DFT results

HSE06 hybrid DFT predicts that the point defect N_Ge in Ge has a nearest-neighbor N-Ge distance (charge state 0) of 2.12 Å, a N off-site displacement, q = 0 of 0.00 Å, a nearest-neighbor N-Ge distance (charge state -1) of 2.10 Å and a N off-site displacement, q = -1 of 0.02 Å.